- SrRuO$_{3}$(110) slab in No. 20, outermost layer Sr, subsurface O: r2SCAN meta-GGA mean in-plane tensile surface stress -0.1 N/m
- Mg$_{3}$Pd$_{4}$Ga(101) slab in No. 139, outermost layer a half layer of Mg, subsurface Pd: r2SCAN meta-GGA mean in-plane tensile surface stress 1.7 N/m
- SrAg$_{2}$Sn$_{2}$(101) slab in No. 139, outermost layer a half layer of Sr, subsurface Ag: r2SCAN meta-GGA mean in-plane tensile surface stress 0.3 N/m
- hcp Re in P63/mmc, (10-10) surface, ending in Re over Re: r2SCAN meta-GGA mean in-plane tensile surface stress 4.8 N/m